Simulation summary

DFT (r2SCAN) run on ruthenium in P63/mmc, F-O complex (off-center substitutional F at the Ru site, interstitial O), pair at 2.15 Å in a cell of 96 lattice sites, no bridging host atoms, 3 Ru in the first shell of F, 3 in that of O (remark: not checked against measurements; may include binding to the vacancy beside F; the interaction reaches far, so further shells and periodic images may matter) finished: Eb (positive if bound) = 2.151 eV